First-principles data

Task: estimate the r²SCAN result for Nb2Co2AlBi intermetallic (space group I-42d).
Answer: electric field gradient V_zz at Bi 9.53 ×10²¹ V/m², Bi quadrupolar asymmetry parameter η_Q 0.00, abs(C_Q) for Bi 97.3 MHz and highest zero-field quadrupole resonance frequency of the Bi nuclei 16.2 MHz

Q: What does r²SCAN give for LaAu2InSn intermetallic (space group P4/nmm)?
A: The electric field gradient V_zz at La is 4.86 ×10²¹ V/m², the La quadrupolar asymmetry parameter η_Q is 0.00, the abs(C_Q) for La is 24.2 MHz, the highest zero-field quadrupole resonance frequency of the La nuclei is 5.18 MHz, the electric field gradient V_zz at In is -5.31 ×10²¹ V/m² and the In quadrupolar asymmetry parameter η_Q is 0.00.

Q: What does r²SCAN give for K3NaIrO6 (potassium sodium iridium oxide) (space group R-3c)?
A: The electric field gradient V_zz at K is -1.94 ×10²¹ V/m², the K quadrupolar asymmetry parameter η_Q is 0.53, the abs(C_Q) for K is 2.82 MHz, the highest zero-field quadrupole resonance frequency of the K nuclei is 1.48 MHz, the electric field gradient V_zz at Na is -1.64 ×10²¹ V/m² and the Na quadrupolar asymmetry parameter η_Q is 0.04.

Q: What does r²SCAN give for Ta2CuGa3 (space group P63/mmc)?
A: The electric field gradient V_zz at Ta is -11.4 ×10²¹ V/m², the Ta quadrupolar asymmetry parameter η_Q is 0.00, the abs(C_Q) for Ta is 871 MHz, the highest zero-field quadrupole resonance frequency of the Ta nuclei is 187 MHz, the electric field gradient V_zz at Cu is 2.65 ×10²¹ V/m² and the Cu quadrupolar asymmetry parameter η_Q is 0.00.

Task: estimate the r²SCAN result for ZrAgZn (space group P-6m2).
Answer: electric field gradient V_zz at Zr 1.82 ×10²¹ V/m², Zr quadrupolar asymmetry parameter η_Q 0.00, abs(C_Q) for Zr 7.76 MHz, highest zero-field quadrupole resonance frequency of the Zr nuclei 2.33 MHz, electric field gradient V_zz at Ag 7.26 ×10²¹ V/m² and Ag quadrupolar asymmetry parameter η_Q 0.00

Task: estimate the r²SCAN result for CuCrRhSe4 (space group Imma).
Answer: electric field gradient V_zz at Cu -0.06 ×10²¹ V/m², Cu quadrupolar asymmetry parameter η_Q 0.49, abs(C_Q) for Cu 0.320 MHz, highest zero-field quadrupole resonance frequency of the Cu nuclei 0.166 MHz, electric field gradient V_zz at Cr 0.61 ×10²¹ V/m² and Cr quadrupolar asymmetry parameter η_Q 0.43

Q: What does r²SCAN give for FrKSnO3 (francium potassium tin oxide) (space group C2/c)?
A: The electric field gradient V_zz at Sn is 9.12 ×10²¹ V/m² and the Sn quadrupolar asymmetry parameter η_Q is 0.89.

Task: estimate the r²SCAN result for KTlSc2S4 (potassium thallium scandium sulfide) (space group P-6m2).
Answer: electric field gradient V_zz at Sc 0.47 ×10²¹ V/m², Sc quadrupolar asymmetry parameter η_Q 0.00, abs(C_Q) for Sc 2.48 MHz and highest zero-field quadrupole resonance frequency of the Sc nuclei 0.532 MHz

Task: estimate the r2SCAN+U+rVV10 result for KCdCoCl5 (space group C2/c).
Answer: electric field gradient V_zz at K 1.96 ×10²¹ V/m², K quadrupolar asymmetry parameter η_Q 0.09, abs(C_Q) for K 2.86 MHz, highest zero-field quadrupole resonance frequency of the K nuclei 1.43 MHz, electric field gradient V_zz at Cd -8.74 ×10²¹ V/m² and Cd quadrupolar asymmetry parameter η_Q 0.33

Task: estimate the r²SCAN result for BaPdZnIn intermetallic (space group R3m).
Answer: electric field gradient V_zz at Ba -12.8 ×10²¹ V/m², Ba quadrupolar asymmetry parameter η_Q 0.00, abs(C_Q) for Ba 73.1 MHz, highest zero-field quadrupole resonance frequency of the Ba nuclei 36.6 MHz, electric field gradient V_zz at Pd 10.0 ×10²¹ V/m² and Pd quadrupolar asymmetry parameter η_Q 0.00

Task: estimate the r²SCAN result for Sr2HfRuO6 (strontium hafnium ruthenium oxide) (space group Fm-3m).
Answer: electric field gradient V_zz at Sr 0.00 ×10²¹ V/m², electric field gradient V_zz at Hf 0.00 ×10²¹ V/m², electric field gradient V_zz at Ru 0.00 ×10²¹ V/m², electric field gradient V_zz at O 4.59 ×10²¹ V/m², O quadrupolar asymmetry parameter η_Q 0.00 and abs(C_Q) for O 2.84 MHz

Q: What does r²SCAN give for CoFeN2 (cobalt iron nitride) (space group R3m)?
A: The electric field gradient V_zz at Co is -2.85 ×10²¹ V/m², the Co quadrupolar asymmetry parameter η_Q is 0.02, the abs(C_Q) for Co is 28.9 MHz, the highest zero-field quadrupole resonance frequency of the Co nuclei is 6.20 MHz, the electric field gradient V_zz at Fe is 1.60 ×10²¹ V/m² and the Fe quadrupolar asymmetry parameter η_Q is 0.91.

Q: What does r2SCAN+rVV10 give for C2H6O2S (space group Cmcm)?
A: The electric field gradient V_zz at C is 2.16 ×10²¹ V/m², the C quadrupolar asymmetry parameter η_Q is 0.11, the electric field gradient V_zz at O is 12.4 ×10²¹ V/m², the O quadrupolar asymmetry parameter η_Q is 0.09, the abs(C_Q) for O is 7.70 MHz and the highest zero-field quadrupole resonance frequency of the O nuclei is 2.31 MHz.

Q: What does r2SCAN+U give for KCo4(PO4)3 (space group Pnnm)?
A: The electric field gradient V_zz at K is 2.51 ×10²¹ V/m², the K quadrupolar asymmetry parameter η_Q is 0.66, the abs(C_Q) for K is 3.65 MHz and the highest zero-field quadrupole resonance frequency of the K nuclei is 1.95 MHz.

Task: estimate the r2SCAN+rVV10 result for KCd4As3 (potassium cadmium arsenide) (space group R-3m).
Answer: electric field gradient V_zz at K -0.77 ×10²¹ V/m², K quadrupolar asymmetry parameter η_Q 0.00, abs(C_Q) for K 1.12 MHz and highest zero-field quadrupole resonance frequency of the K nuclei 0.562 MHz

Q: What does r2SCAN+rVV10 give for C24H30Cl4N4O2 (space group P-1)?
A: The electric field gradient V_zz at O is -12.7 ×10²¹ V/m², the O quadrupolar asymmetry parameter η_Q is 0.80, the abs(C_Q) for O is 7.89 MHz and the highest zero-field quadrupole resonance frequency of the O nuclei is 2.15 MHz.

Q: What does r²SCAN give for cadmium germanium nitride (space group Pna2_1)?
A: The electric field gradient V_zz at Cd is -4.63 ×10²¹ V/m², the Cd quadrupolar asymmetry parameter η_Q is 0.88, the electric field gradient V_zz at Ge is 0.93 ×10²¹ V/m², the Ge quadrupolar asymmetry parameter η_Q is 0.30, the abs(C_Q) for Ge is 4.43 MHz and the highest zero-field quadrupole resonance frequency of the Ge nuclei is 0.732 MHz.

Q: What does r²SCAN give for CaLa5Ir4 (space group C2/m)?
A: The electric field gradient V_zz at Ca is 3.29 ×10²¹ V/m², the Ca quadrupolar asymmetry parameter η_Q is 0.14, the abs(C_Q) for Ca is 3.25 MHz and the highest zero-field quadrupole resonance frequency of the Ca nuclei is 0.695 MHz.

Task: estimate the r²SCAN result for Ba5Mg4Ga4 (space group I4/m).
Answer: electric field gradient V_zz at Mg 1.05 ×10²¹ V/m², Mg quadrupolar asymmetry parameter η_Q 0.21, abs(C_Q) for Mg 5.03 MHz, highest zero-field quadrupole resonance frequency of the Mg nuclei 1.50 MHz, electric field gradient V_zz at Ga 3.37 ×10²¹ V/m² and Ga quadrupolar asymmetry parameter η_Q 0.25

Q: What does r²SCAN give for NaMg(SO4)F (space group C2/c)?
A: The electric field gradient V_zz at Na is -1.54 ×10²¹ V/m², the Na quadrupolar asymmetry parameter η_Q is 0.81, the abs(C_Q) for Na is 3.87 MHz, the highest zero-field quadrupole resonance frequency of the Na nuclei is 2.14 MHz, the electric field gradient V_zz at Mg is -2.74 ×10²¹ V/m² and the Mg quadrupolar asymmetry parameter η_Q is 0.28.

Q: What does r²SCAN give for Cu8 S4 Te1 (space group Cm)?
A: The electric field gradient V_zz at Te is -16.6 ×10²¹ V/m² and the Te quadrupolar asymmetry parameter η_Q is 0.94.

Q: What does r²SCAN give for MgZr2Rh2 intermetallic (space group P4/mbm)?
A: The electric field gradient V_zz at Mg is 2.32 ×10²¹ V/m², the Mg quadrupolar asymmetry parameter η_Q is 0.00, the abs(C_Q) for Mg is 11.2 MHz, the highest zero-field quadrupole resonance frequency of the Mg nuclei is 3.35 MHz, the electric field gradient V_zz at Zr is 4.97 ×10²¹ V/m² and the Zr quadrupolar asymmetry parameter η_Q is 0.83.

Q: What does r²SCAN give for CaY2Pt9 intermetallic (space group R-3m)?
A: The electric field gradient V_zz at Ca is 3.80 ×10²¹ V/m², the Ca quadrupolar asymmetry parameter η_Q is 0.00, the abs(C_Q) for Ca is 3.75 MHz, the highest zero-field quadrupole resonance frequency of the Ca nuclei is 0.804 MHz, the electric field gradient V_zz at Y is 2.15 ×10²¹ V/m² and the Y quadrupolar asymmetry parameter η_Q is 0.00.

Q: What does r²SCAN give for Mg5In4Ga intermetallic (space group P4/mmm)?
A: The electric field gradient V_zz at Ga is -3.28 ×10²¹ V/m², the Ga quadrupolar asymmetry parameter η_Q is 0.00, the abs(C_Q) for Ga is 13.6 MHz and the highest zero-field quadrupole resonance frequency of the Ga nuclei is 6.79 MHz.

Task: estimate the r2SCAN+rVV10 result for FeCrTe4 (iron chromium telluride) (space group P2/m).
Answer: electric field gradient V_zz at Fe 12.4 ×10²¹ V/m², Fe quadrupolar asymmetry parameter η_Q 0.08, electric field gradient V_zz at Cr 0.64 ×10²¹ V/m², Cr quadrupolar asymmetry parameter η_Q 0.80, abs(C_Q) for Cr 2.32 MHz and highest zero-field quadrupole resonance frequency of the Cr nuclei 1.28 MHz

Q: What does r2SCAN+rVV10 give for C32H22Cl2N2O4Pd (space group P-1)?
A: The electric field gradient V_zz at N is -3.98 ×10²¹ V/m², the N quadrupolar asymmetry parameter η_Q is 0.28, the abs(C_Q) for N is 1.97 MHz, the highest zero-field quadrupole resonance frequency of the N nuclei is 1.62 MHz, the electric field gradient V_zz at Cl is 19.5 ×10²¹ V/m² and the Cl quadrupolar asymmetry parameter η_Q is 0.07.

Q: What does r²SCAN give for La5Ga2Ge (lanthanum gallium germanide) (space group I4/mcm)?
A: The electric field gradient V_zz at Ga is 3.69 ×10²¹ V/m², the Ga quadrupolar asymmetry parameter η_Q is 0.97, the abs(C_Q) for Ga is 15.2 MHz, the highest zero-field quadrupole resonance frequency of the Ga nuclei is 8.73 MHz, the electric field gradient V_zz at Ge is -3.28 ×10²¹ V/m² and the Ge quadrupolar asymmetry parameter η_Q is 0.00.

Task: estimate the r²SCAN result for La2Mg2Al15 intermetallic (space group R-3m).
Answer: electric field gradient V_zz at La 2.58 ×10²¹ V/m², La quadrupolar asymmetry parameter η_Q 0.00, abs(C_Q) for La 12.8 MHz, highest zero-field quadrupole resonance frequency of the La nuclei 2.75 MHz, electric field gradient V_zz at Mg 0.06 ×10²¹ V/m² and Mg quadrupolar asymmetry parameter η_Q 0.00

Task: estimate the r²SCAN result for Ca2BiF (calcium bismuth fluoride) (space group P4/nmm).
Answer: electric field gradient V_zz at Bi -6.48 ×10²¹ V/m², Bi quadrupolar asymmetry parameter η_Q 0.00, abs(C_Q) for Bi 66.1 MHz, highest zero-field quadrupole resonance frequency of the Bi nuclei 11.0 MHz, electric field gradient V_zz at F -3.06 ×10²¹ V/m² and F quadrupolar asymmetry parameter η_Q 0.00

Q: What does r²SCAN give for LaAc2CuS5 (lanthanum actinium copper sulfide) (space group Cmc2_1)?
A: The electric field gradient V_zz at La is -8.46 ×10²¹ V/m², the La quadrupolar asymmetry parameter η_Q is 0.78, the abs(C_Q) for La is 42.1 MHz, the highest zero-field quadrupole resonance frequency of the La nuclei is 8.44 MHz, the electric field gradient V_zz at Cu is 3.29 ×10²¹ V/m² and the Cu quadrupolar asymmetry parameter η_Q is 0.03.

Q: What does r2SCAN+rVV10 give for C10H12N2O6S2 (space group P2_1/c)?
A: The electric field gradient V_zz at N is 8.60 ×10²¹ V/m², the N quadrupolar asymmetry parameter η_Q is 0.15, the abs(C_Q) for N is 4.25 MHz, the highest zero-field quadrupole resonance frequency of the N nuclei is 3.35 MHz, the electric field gradient V_zz at S is -1.51 ×10²¹ V/m² and the S quadrupolar asymmetry parameter η_Q is 0.55.

Task: estimate the r²SCAN result for WAlGe (tungsten aluminum germanide) (space group P3_212).
Answer: electric field gradient V_zz at W -12.9 ×10²¹ V/m², W quadrupolar asymmetry parameter η_Q 0.04, electric field gradient V_zz at Al -2.48 ×10²¹ V/m², Al quadrupolar asymmetry parameter η_Q 0.31, abs(C_Q) for Al 8.78 MHz and highest zero-field quadrupole resonance frequency of the Al nuclei 2.59 MHz